r2SCAN predicts that In2Hf6N(20-21) (#164) has a work function of 4.07 eV.

r2SCAN+rVV10 predicts that FeNb8(0001) (#148) has a work function of 3.72 eV.

r2SCAN predicts that Ga3RhYGe(112) (#63) has a work function of 4.23 eV.

r2SCAN predicts that the (103) surface of Cr3AlB4 (Pmmm) has a work function of 4.87 eV.

r2SCAN gives Sc3AsS2(01-12) (#164) a work function of 3.07 eV.

r2SCAN+rVV10 predicts that ZnSrSb2(410) (#62) has a work function of 3.83 eV.

r2SCAN predicts that fluorite-type CoSi2(111) (#225) (no spin) has a work function of 5.24 eV. When CoSi2 (Fm-3m) is measured, the work function is 4.55 eV (polycrystal).

r2SCAN predicts that Be2Mo2Ta(301) (#127) has a work function of 4.40 eV.

r2SCAN predicts that Sn3Hf5(11-22) (#193) has a work function of 3.95 eV.

r2SCAN predicts that In3NiCa(102) (#62) (no spin) has a work function of 3.66 eV.

r2SCAN gives SnAgCu4(110) (#216) a work function of 4.31 eV.

r2SCAN predicts that the (0001) surface of Fe3GaC (Pm-3m) has a work function of 5.04 eV.